Computed values

N2O adsorbed on Ru(0001) precovered with 5.9 Cl per nm², 1.02 nm² cell; rev-vdW-DF2; shortest interfacial N–Ru bond, adsorbate N to surface Ru 2.02 angstrom; r(N–N) within the adsorbate 1.14 angstrom; N–O bond length in the adsorbate 1.19 angstrom